Simulation summary

According to r²SCAN, CuInO4Zn2 (P-3m1) has a shear modulus of 41 GPa and a Young's modulus (Y) of 112 GPa. According to r²SCAN, Ba2Nb2O10Te (Pbca) has a shear modulus of 45 GPa and a Young's modulus (Y) of 115 GPa. At the r²SCAN level, Tl7HgRu8O28 (R-3m) shows a shear modulus of 80 GPa and a Young's modulus (Y) of 209 GPa. According to r2SCAN+U+rVV10, Mn3O2(TeO3)2 (C2/m) has a shear modulus of 32 GPa and a Young's modulus (Y) of 79 GPa. According to r2SCAN+rVV10, MgZn2Cl6 (I212121) has a shear modulus of 8 GPa and a Young's modulus (Y) of 20 GPa. According to r2SCAN+rVV10, As2RaZn2 (I4/mmm) has a shear modulus of 32 GPa and a Young's modulus (Y) of 81 GPa. At the r²SCAN level, In2Te9Zn7 (R3m) shows a shear modulus of 23 GPa and a Young's modulus (Y) of 58 GPa. At the r²SCAN level, Nb4O12Tl3 (R-3m) shows a shear modulus of 60 GPa and a Young's modulus (Y) of 153 GPa. At the r²SCAN level, Ga3Ru4Ti (I4/mmm) shows a shear modulus of 107 GPa and a Young's modulus (Y) of 278 GPa. At the r²SCAN level, BHfNi (Pnma) shows a shear modulus of 125 GPa and a Young's modulus (Y) of 313 GPa. According to r²SCAN, RbSnP (P63mc) has a shear modulus of 20 GPa and a Young's modulus (Y) of 49 GPa. At the r²SCAN level, I2In2Pb3Te3 (Cmcm) shows a shear modulus of 8 GPa and a Young's modulus (Y) of 21 GPa.